DFT results

[r2SCAN] intermetallic Ta₅W₁₁ in Pm: net spin moment = 0.00 Bohr magnetons per atom